First-principles data

HfZrO4 (P21), F on O's site, an ordered alloy, on the 2a site with 2 Zr + 1 Hf + 1 O neighbours at a mean 2.21 Å
functional: r2SCAN with HSE06 band edges
remark: this method missed its lab check
q_max (stable charge states): 1 e
minimum stable charge state: -1 e

diamond cubic Si, substitutional bromine impurity (Br_Si)
functional: DFT-HSE06
remark: a charge may not be stable
q_max (stable charge states): 2 e

α-quartz GeO₂ (P3₁21, trigonal), interstitial copper (Cuᵢ)
functional: DD-RSH-CAM
remark: a lower state may be missing; the carriers may be the host's own; a charge may not be stable; a further charge may be stable; this method missed its lab check
q_max (stable charge states): 3 e

GeSi₃ (P4̄m2, tetragonal), rhenium-on-silicon substitution (Re_Si), ordered alloy, 1c site with 4 Si nearest neighbors at an average distance of 2.36 Å
functional: DD-RSH-CAM
remark: this method missed its lab check
q_max (stable charge states): 0.00 e
minimum stable charge state: -1 e

ordered inverse spinel Zn₂SnO₄ (P4₁22, tetragonal), yttrium-on-zinc substitution (Y_Zn), substitutional on Wyckoff letter c (multiplicity 4), oxygen coordination number 4, mean neighbour distance 1.99 Å
functional: DD-RSH-CAM
remark: a further charge may be stable; this method missed its lab check
q_max (stable charge states): 1 e
minimum stable charge state: 0.00 e

MgAl₂O₄ spinel (Fd3̄m, cubic), interstitial chlorine (Clᵢ)
functional: DD-RSH-CAM
remark: a lower state may be missing; a further charge may be stable; the carriers may be the host's own; a charge may not be stable; this method missed its lab check
q_max (stable charge states): 3 e

CuAu-I GaAlAs₂, bismuth-on-gallium substitution (Bi_Ga), ordered phase of the alloy
functional: DD-RSH-CAM
q_max (stable charge states): 2 e
minimum stable charge state: 0.00 e

cubic Sc₂O₃, interstitial sodium (Naᵢ)
functional: DFT-HSE06
remark: a lower state may be missing; the carriers may be the host's own; a further charge may be stable; this method missed its lab check
q_max (stable charge states): 1 e
minimum stable charge state: 0.00 e